- Ni2Ac2O5 in Pmmm, no. 47: r2SCAN+U net magnetic moment μ 0.22 μ_B/atom
- InPt2Sc2 in P4/mbm, no. 127: r²SCAN net magnetic moment μ 0.00 μ_B/atom
- CrHgPb2O6 in P-1, no. 2: r²SCAN net magnetic moment μ 0.00 μ_B/atom
- TcZnCu2O6 in P-1, no. 2: r2SCAN+rVV10 net magnetic moment μ 0.10 μ_B/atom
- ordered HoOBr0.6Cl0.4 in P4/n, no. 85: r2SCAN+rVV10 (remark: 4f moments left out) net magnetic moment μ 0.00 μ_B/atom
- LiHoC2N4 in C2/m, no. 12: r²SCAN (remark: 4f moments left out) net magnetic moment μ 0.00 μ_B/atom
- RuKO3 in Pn-3, no. 201: r²SCAN net magnetic moment μ 0.00 μ_B/atom
- CsOH·4H2O in P1: r2SCAN+rVV10 net magnetic moment μ 0.00 μ_B/atom